Sc4ON (Imma); r2SCAN; ρ × λ (worst axis) 21.4 ×10⁻¹⁶ Ω m²; spin polarisation of the current 10 %
Pt2AgZn6 (C2/m); r2SCAN; ρ × λ (worst axis) 12.2 ×10⁻¹⁶ Ω m²